Computed values

rhombohedral Sc2Ru3Pt (space group R-3m) was studied in PBEsol (remark: without LO-TO splitting), where its top zone-centre optical mode equals 304 cm^-1.
monoclinic CsKScBiS4 (space group P2/m) was studied in PBEsol (remark: without LO-TO splitting), where its top zone-centre optical mode equals 276 cm^-1.
orthorhombic Ta3MoSi2 (space group Cmmm) was studied in PET-OMAD-S (machine-learned potential) (remark: without LO-TO splitting), where its top zone-centre optical mode equals 351 cm^-1.
Within PET-OMat-S (machine-learned potential), TiAuIn (space group P63/mmc) (remark: without LO-TO splitting) is found to have a top zone-centre optical mode of 188 cm^-1.
Within PBEsol, triclinic ordered RuAl0.75In2.25 (space group P1) (-1.2% biaxial strain in the (001) plane) (remark: without LO-TO splitting) is found to have a top zone-centre optical mode of 372 cm^-1.
rhombohedral Ba2AuAs (space group R-3m) was studied in PBEsol (remark: without LO-TO splitting), where its top zone-centre optical mode equals 121 cm^-1.
monoclinic Na2CN2 (disodium cyanamide) (space group C2/m) was studied in r2SCAN (remark: without LO-TO splitting), where its top zone-centre optical mode equals 2053 cm^-1.
Ta2WTi3 (space group Amm2) was studied in PET-MAD-S 1.6 (machine-learned potential) (remark: without LO-TO splitting), where its top zone-centre optical mode equals 226 cm^-1.